Simulation summary

| Crystal | Space group | System | Functional | Calculated band gap [eV] |
|---|---|---|---|---|
| RbLiO | P4/nmm | on the lattice of KLiO | AK13 | 4.9 |
| orthorhombic CaPdO3 | Cmcm, No. 63 | - | CAM-B3LYP | 5.6 |